Calculations on AlZnTi [P-6m2, #187] with GGA-PBEsol (remark: without LO-TO splitting) yield a highest-frequency Γ mode without LO–TO splitting of 361 cm⁻¹.

With GGA-PBEsol, we obtain for Y2Au3Si [R-3m] (remark: without LO-TO splitting) a highest-frequency Γ mode without LO–TO splitting of 247 cm⁻¹.